DFT results

Ruddlesden-Popper Ba3Zr2S7 in I4/mmm, tetragonal by r2SCAN (remark: doubtful: it includes the strain energy of another functional's geometry) → ΔE_f -2.19 eV per atom
Ag1 Cu1 Hg1 I4 in P222, orthorhombic, (100)-plane biaxial strain: +0.8% by SevenNet-l3i5 (machine-learned potential) (remark: without LO-TO splitting) → top zone-centre optical mode 134 cm^-1
Mg1 Ni2 O8 Ti2 in Cmce, orthorhombic by r2SCAN → magnetization M 0.15 μB per atom
Pt1 S2 Se2 Ti1 in P2/m, monoclinic by r2SCAN (remark: doubtful: the gap is so narrow that the bands may be inverted) → harmonic average of the effective mass of holes over crystal directions 0.379 m_e
Mo2 S7 Se1 W2 in Pm, monoclinic by HSE06@PBE → calculated direct band gap 1.870 eV
ZnSiO3 in Ibam by r2SCAN (remark: doubtful: it includes the strain energy of another functional's geometry) → relative energy vs. the Cm polymorph -261.6 meV atom⁻¹
Al2 As5 Ga1 In2 in R3m, rhombohedral, (11-20)-plane biaxial strain: -2% by PBEsol → average volume per atom 24.3 Å^3/atom
rhombohedral Bi in R-3m, +3% shear strain between [1-100] and [0001] by PET-MAD-S 1.6 (machine-learned potential) (remark: doubtful: it relaxed to a cell whose proportions differ from the given one's by over 8%) → strain energy E_s 0.916 meV atom⁻¹, shear stress τ 0.267 GPa